With HSE06 on r2SCAN+rVV10 geometries, we obtain for P42/nmc tetragonal ZrO2, In on 6.25% of cation sites, compensating O vacancies on 1.56% of O sites (clamped to the polar phase's (111) plane at 0% biaxial strain, in its own lowest orientation, one quasi-random Zr30In2O63 cell) (remark: the same calculation in r2SCAN+rVV10 missed its lab check) an energy relative to the polar Pca21 film of 20.4 meV per formula unit. Calculations on a single Ge vacancy in the near-interface region of GeO2 on (001)-oriented Ge (7.9 Å into the Ge from interface 1, at a site bonded to 4 Ge) with HISS (remark: one site in one model; not converged with the cell's size; the same calculation in HSE06 missed its lab check) yield an effective correlation energy U (charge 0) of 0.34 eV, an effective correlation energy U (charge -1) of 0.25 eV and an effective correlation energy U (charge -2) of 0.39 eV. Calculations on the B_Al–Zr_Al center in wurtzite AlN (#186) (charge 0, spin 1/2, about C1 symmetry) with r2SCAN on HSE06 geometries yield a net spin on all the Al atoms of 0.18 electrons, a net spin on all the B atoms of 0.02 electrons, a net spin on all the N atoms of 0.25 electrons and a net spin on all the Zr atoms of 0.54 electrons. Calculations on a Hf atom (bonded to 4 O at 1.98 to 2.47 Å, 1 Al at 2.97 Å and 1 Ti at 3.19 Å; 3.4 Å from the defect's centre; 2.6 Å into the monoclinic HfO2(001) from the electrode's outer plane) at F on O's site (2.7 Å into the monoclinic HfO2(001) from the electrode's outer plane) in a stack of monoclinic HfO2(001) slab confined between the (001) faces of two Ti3AlC electrodes with r2SCAN ΔSCF (remark: atoms' shifts narrowly missed their lab check; one small model of the interface; atoms move off their sites; the stack's own moments are left out; a final state screened by an electron from the metal, up to 1 eV under the poorly screened one; the oxide's binding energies are probably too high) yield a difference of the Hf 4f binding energy from that of gaseous HfF4 (the solid's counted from the Fermi level, and the gas's from the vacuum level) of -9.21 eV. Calculations on the aqueous equilibrium [CrO2(OH)2] + C3H4O4 ⇌ [CrO2(C3H3O4)(OH)] + H2O (ligand, in any protonation state: malonate) with ωB97M-V/C-PCM//B3LYP-D4 with no outer waters (remark: not checked against measurements, and ωB97M-V/SMD's mean absolute error on binding constants is 9.3 log units) yield a log10 of the equilibrium constant at 25 °C of -5.0. With rev-vdW-DF2, we obtain for adsorbed NH on CoAl(110) (mixed Al/Co termination, AlCl precoverage 6.6 nm⁻²) (0.91 nm² cell) a shortest bond from adsorbate N to surface Al of 1.84 Å, a shortest bond from adsorbate N to surface Co of 1.93 Å and a N-H bond length within the adsorbate of 1.02 Å. Calculations on an ordered monolayer of the thiol C12H10S (R-SH → RS* + H*, R = biphenyl-4-yl, H* on a surface anion) on bare rutile SnO2(110) (2.33 molecules per nm², 1 per cell) with rev-vdW-DF2 (remark: this kind of calculation missed its lab check; sensitive to the slab's thickness) yield a monolayer thickness (from the uncoated surface's top atom to the molecules', not counting H) of 5.7 Å. Calculations on vacancy-mediated migration of Zr in MoP (#187) (on Mo's site, paired with a vacancy of Mo, rich limits set by the pure elements or spontaneous vacancies, ignoring other compounds) with r²SCAN (remark: this method missed its lab check; a structure wasn't relaxed in its final electronic state; diffusion in real samples may be far faster) yield an activation energy of diffusion with equilibrium vacancies (Mo-rich) of 6.28 eV and an activation energy of diffusion with equilibrium vacancies (P-rich) of 4.87 eV. With r2SCAN with a full core hole, we obtain for an O atom (neighbours Ga at 1.97 Å (which has 5 O), Ga at 1.99 Å (6 O), In at 2.16 Å (6 O), In at 2.17 Å (6 O)) in In-Ga-Zn oxide (amorphous, 1:4:1 metal atomic ratio) (defect-free, quenched sample 4, 1 eV broadening, energy scale calibrated to ZnO's measured peak) (remark: not checked against measurements; a learned potential made the glass) a peak cross-section of the O K-edge absorption (1st of 3 peaks) of 0.93 Mb, a peak cross-section of the O K-edge absorption (2nd of 3 peaks) of 0.80 Mb and a peak cross-section of the O K-edge absorption (3rd of 3 peaks) of 0.43 Mb. With r²SCAN, we obtain for Mg on Si's site at the Si core of the basal 90° Shockley partial in SiC (#186) (4H polytype, Burgers vector 1/3⟨1-100⟩, line along ⟨11-20⟩, glide plane (0001), core structure: glide set, with the single-period reconstruction, one defect per 12.3 Å of line) (remark: this method missed its lab check in Si; the clean core has a lower form, which was corrected for) a binding energy to the dislocation (positive if they attract, Fermi level 0.51 eV above the valence band) of 2.89 eV and a binding energy to the dislocation (positive if they attract, Fermi level 2.07 eV above the valence band) of 1.00 eV. Calculations on the etch step *WF5 + *F → WF6(g) (the W is an adatom, and takes F from the terrace) on W(110) with 0.9 F per nm² on its terrace (1.13 nm² cell) with transition-state theory on r2SCAN+rVV10 (remark: not checked against measurements; a higher saddle may lie on the way; its electronic state is in doubt; the initial surface has a lower form; the path was followed in a higher electronic state; the products lie above the transition state; the saddle may be that of another motion) yield a log10 of the rate constant of crossing the barrier in s⁻¹ (25 °C) of -20.9, a log10 of the rate constant of crossing the barrier in s⁻¹ (250 °C) of -6.4 and a log10 of the rate constant of crossing the barrier in s⁻¹ (600 °C) of 1.4. Calculations on the Al_Si–H_i center in zircon-type HfSiO4 (charge -1, spin 1/2, about C1 symmetry, nucleus: H with 4 O at 1.90 to 2.13 Å, 1 Al at 1.93 Å and 1 Si at 1.95 Å, part of the defect and with the most spin) with DD-PBE0 on HSE06 geometries (remark: this charge is never the stable one) yield an isotropic ¹H hyperfine coupling a of 1232 MHz, an axial ¹H hyperfine coupling b (A∥ = a + 2b) of -6.36 MHz and a net spin on the atom (in its Voronoi cell) of 0.606 electrons.